DFT results

Crystal & Symmetry & System & Theory & Remark & Result \\
\hline
rock-salt YBi & Fm-3m & (001) surface, 15.6 Å film & r²SCAN & - & work function 3.98 eV \\
ordered Ge0.5Si0.5C & R3m & (11-20)-oriented surface, 7.9-Å-thick slab & PBE & - & mean distance to the nearest neighbour 1.712 Å; distance between the film's outermost nuclei 6.871 Å; shortest distance between two atoms 1.349 Å \\
TiPdPt2Si3Ge & Pm & - & PBEsol & doubtful: the cell and its end members may not have kept one structure & energy of mixing from TiPt3Si3Ge and TiPd3Si3Ge in the Pm structure -5.195 meV/atom \\
KFeSe2 & C2/c & (001)-oriented surface, 7.8-Å-thick slab & PBE & not the ground state & spin polarisation near the Fermi level -18.45 %; largest spin moment on one atom 2.172 μB \\
zinc-blende GeC & F-43m & - & LDA & - & shear modulus (Hill average) 168.8 GPa; Young's modulus (Hill average) 394.1 GPa; energy of mixing from Ge and C in the Fd-3m structure 376.1 meV/atom; Poisson's ratio (Hill average) 0.167; longitudinal speed of sound in a polycrystal 8.291 km/s; transverse speed of sound in a polycrystal 5.241 km/s \\
KSbS2 & C2/c & (001) surface, 14.8 Å film & HSE06@PBE & - & electron affinity 3.10 eV \\
TiSnSe4 & P2_1/m & 2D sheet, 1 ML & r2SCAN+rVV10 & - & electron affinity 5.40 eV \\
YIn2AlO6 & R3 & Va_O^0 (site 2 of 2), calculated in a cell of 40 atoms & PBEsol & - & mean outward shift of the defect site's first shell of neighbours 0.021 Å; largest shift of a host atom 0.253 Å \\